Calculated properties

r²SCAN predicts that LaBiMgSiO6 (space group P21) has a bulk modulus of 146 GPa.
r²SCAN+rVV10 predicts that Sc2SnTe (space group R-3m) has a bulk modulus of 65 GPa.
r²SCAN predicts that CaPd3O6 (space group Cmmm) has a bulk modulus of 187 GPa.
r²SCAN predicts that Mn2As (space group P4/nmm) has a bulk modulus of 75 GPa.
r²SCAN+rVV10 predicts that Si2Te3 (space group P-31m) has a bulk modulus of 17 GPa.
r²SCAN gives TlAgPa2N4 (space group P-3m1) a bulk modulus of 117 GPa.
r²SCAN+U gives Tl2CoMnO6 (space group R3) a bulk modulus of 142 GPa.
r²SCAN predicts that CoPtP3S (space group P21) (no spin) has a bulk modulus of 168 GPa.
r²SCAN predicts that CaPd2In (space group Fm-3m) has a bulk modulus of 92 GPa.
r²SCAN gives Zn5Ga5SbAs4S5 (space group Pmm2) a bulk modulus of 71 GPa.
Experiment gives SnS (alpha) a bulk modulus of 36.6 GPa. r²SCAN gives rocksalt SnS (space group Fm-3m) a bulk modulus of 58 GPa.
r²SCAN gives TaNb5Sn2 (space group P-4m2) a bulk modulus of 175 GPa.
r²SCAN gives Tl2Ag2HgZn3As4Se12 (space group P1) a bulk modulus of 21 GPa.
PBEsol gives CaZn2Al2Ge2 (space group P-3m1) a bulk modulus of 61 GPa.
r²SCAN+rVV10 predicts that Tl2SeS (space group Fmmm) has a bulk modulus of 32 GPa.
PBEsol predicts that Ti3TcO (space group P4/nmm) has a bulk modulus of 187 GPa.